Calculated properties

YAuO2 [P63/mmc], +3% biaxial strain in the (0001) plane, other dimensions held by LDA → average ε∞ 5.301, long-wavelength index of refraction (isotropic average) 2.302, optical birefringence (extraordinary minus ordinary) -0.035
BaLiAgGeSe4 [I-4], +3% uniaxial strain along [001], other dimensions held by r²SCAN (remark: doubtful) → average ε∞ 5.841, long-wavelength index of refraction (isotropic average) 2.417
ZrSiC₂ [No. 160] by GGA-PBEsol (remark: doubtful) → average ε∞ 14.77, long-wavelength index of refraction (isotropic average) 3.843
aluminium antimonide [No. 216] by GGA-PBEsol → average ε∞ 12.01; vs experimental value: electronic permittivity = 10.24 (cubic)
Y₂GaInN₄ [No. 119], same cell size and shape as Y₂ScInN₄ by GGA-PBE (remark: doubtful) → average ε∞ 10.40, long-wavelength index of refraction (isotropic average) 3.225
YAlN₂ [No. 187] by LDA (remark: doubtful) → average ε∞ 7.038
Sc₂InAlN₄ [No. 123] by GGA-PBEsol (remark: doubtful) → average ε∞ 10.43, long-wavelength index of refraction (isotropic average) 3.230
Na₃GaO₃ [No. 12] by GGA-PBEsol → average ε∞ 2.986, long-wavelength index of refraction (isotropic average) 1.728